First-principles data

At the DFT (r2SCAN) level, an O vacancy with added H near the interface of Al2O3 on GaAs(001) terminated by Ga (0.1 Å into the amorphous Al2O3 from interface 1, the upper cation-terminated (001) face of GaAs against Al2O3) (remark: one site in one model; includes a wider rearrangement of the stack; its depth differs with its charge; the same calculation in HSE06 missed its lab check) shows a transition level above valence band of GaAs (+3/+1) of 0.76 eV.

At the TASK level, a Ga vacancy near the HfO2/GaAs(110) interface (3.3 Å toward the GaAs interior from interface 2, at the lower (110) face of GaAs against HfO2, 4 As neighbour shell) (remark: one site in one model; one charge is only metastable; a broken-symmetry spin state; the same calculation in HSE06 missed its lab check) shows a transition level above valence band of GaAs (0/-1) of -0.03 eV.